Computed values

We ran the study of a defect (r²SCAN+rVV10, against HSE06's band edges) on the H interstitial (Hᵢ) in NbS₂Br₂ [C2/m] and found that its E_form (mid-gap Fermi level, growth conditions favoring the defect) is 1.71 eV.

We ran the study of a defect (r²SCAN+rVV10, against HSE06's band edges) on the H interstitial (Hᵢ) in Cu₂HgSnTeSe₃ [Cm] and found that its E_form (mid-gap Fermi level, growth conditions favoring the defect) is 1.35 eV.